Simulation summary

1. N in fcc Rh: grain-boundary diffusion, Σ9 (221)[1-10] symmetric tilt: RPBE (remark: the same calculation in r2SCAN missed its lab check) ΔE_seg (reference: most stable solute site in bulk Rh, negative = segregation favored) -0.94 eV